{"compound": "TiAl6", "space_group": "C2/m", "system": "neutral Al vacancy (next to 12 Al), 56-atom cell, Ti-rich", "method": "PET-OMAD-S (machine-learned potential)", "energy of formation [eV]": 0.62}